DFT results

InSe, atomically thin sheet, ε_biax = +1% in plane by r2SCAN+D4 -> VBM depth below vacuum 6.2 eV